{"formula": "tetragonal SrCaHf2O6", "sg": "P4/mmm, no. 123", "case": "at 8 GPa", "xc": "LDA", "unit-cell parameter a [angstrom]": 5.651, "c lattice constant [angstrom]": 3.996, "density ρ [g/cc]": 7.556, "mean nearest-neighbour distance [angstrom]": 2.163, "distance from calcium to the closest atom in its first coordination shell [angstrom]": 2.816, "largest Ca–ligand distance in the first coordination shell [angstrom]": 2.826}
{"formula": "hexagonal VN (vanadium mononitride)", "sg": "P63/mmc, no. 194", "case": "initial structure: NiAs type", "xc": "LDA", "remark": "doubtful: it includes the strain energy of another functional's geometry", "E − E(P63/mmc) [meV atom⁻¹]": 43.43}
{"formula": "trigonal Cd3BeS3Se", "sg": "P3m1, no. 156", "xc": "PBE", "formation energy [eV per atom]": -0.58}
{"formula": "monoclinic zirconium dioxide", "sg": "P21/c, no. 14", "case": "at 7.5 GPa", "xc": "rigid-ion Morse (force field)", "remark": "doubtful", "enthalpy relative to the P42/nmc phase [meV atom⁻¹]": 19.47}